Simulation summary

Calculations on amorphous Al62La31Sc7 oxide with DFT (r2SCAN) (remark: a learned potential made the glass) yield a DC dielectric constant of 14.1.
With DFT (r2SCAN), we obtain for amorphous In50Sn25W18Ga7 oxide (remark: a learned potential made the glass) a DC dielectric constant of 15.4.